cubic ruthenium aluminide [Pm-3m], atomic nitrogen adsorbed on the (110) surface, (5 4 -1) vicinal slab, no reconstruction, steps ∥ [1-11], terraces 10.9 Å across, 1 N/10.3 Å of step, mid-terrace adsorption with 2-fold bonding to terrace Ru / r2SCAN+rVV10 on rescaled PBEsol geometries (remark: not checked against measurements; run without spin, though a magnetic state may lie lower) / E − E(most stable terrace site) 0.03 eV